DFT results

compound  theory  remark  log10(k$_{∞}$/cm³ molecule⁻¹ s⁻¹) at 100 °C  log10(k$_{∞}$/cm³ molecule⁻¹ s⁻¹) at 200 °C  log10(k$_{∞}$/cm³ molecule⁻¹ s⁻¹) at 300 °C  log10(k$_{∞}$/cm³ molecule⁻¹ s⁻¹) at 400 °C
the gas-phase ligand exchange NiCl2 + GeH4 → NiHCl + GeH3Cl  transition-state theory with Eckart tunneling on PBE0-D3(BJ)//ωB97X-D3(BJ)  not checked against measurements  -20.4  -18.5  -17.3  -16.4